Task: estimate the r²SCAN result for NiAs-type AlAs.
Answer: net moment 0.0 μB/atom